Computed values

crystal  symmetry  method  result  lab value
InTiTaO6  #102  DFT-r2SCAN  volumetric mass density 6.98 g cm⁻³; E_coh 6.38 eV per atom  -
K3Nb2Cl15  #5  r²SCAN+rVV10  volumetric mass density 2.44 g cm⁻³; E_coh 3.46 eV per atom  -
EuCoO3  #74  DFT-r2SCAN  volumetric mass density 8.18 g cm⁻³; E_coh 5.32 eV per atom  -
K4OI2  #139  r²SCAN+rVV10  volumetric mass density 3.01 g cm⁻³; E_coh 2.88 eV per atom  -
zircon-type LuPO4  -  r²SCAN+D4  volumetric mass density 6.57 g cm⁻³  density = 6.53 g/cm³
HfNb4SnC4  #160  DFT-r2SCAN  volumetric mass density 8.94 g cm⁻³; ΔE vs. competing phases 8 meV atom⁻¹; E_coh 7.28 eV per atom; Fermi-level density of states 0.32 per eV per atom  -
Sr4Ga3Al3O13  P-43n  DFT-r2SCAN  volumetric mass density 3.66 g cm⁻³; ΔE vs. competing phases 60 meV atom⁻¹; E_coh 5.61 eV per atom  -
FeTiS  #216  DFT-r2SCAN  volumetric mass density 5.78 g cm⁻³; ΔE vs. competing phases 478 meV atom⁻¹; E_coh 4.72 eV per atom  -
TaSeS  P3m1  vdW-DF3-opt2  volumetric mass density 7.99 g cm⁻³; ΔE vs. competing phases 24 meV atom⁻¹; Fermi-level density of states 0.53 per eV per atom  -
Mg(N3)2  #164  r²SCAN+rVV10  volumetric mass density 2.00 g cm⁻³; ΔE vs. competing phases 309 meV atom⁻¹; E_coh 4.33 eV per atom  -
ScZrRh5P2  #123  DFT-PBEsol  volumetric mass density 8.94 g cm⁻³; Fermi-level density of states 0.45 per eV per atom  -
Na3Li2Ge2S5  P-1  DFT-r2SCAN  volumetric mass density 2.54 g cm⁻³; ΔE vs. competing phases 11 meV atom⁻¹; E_coh 3.51 eV per atom  -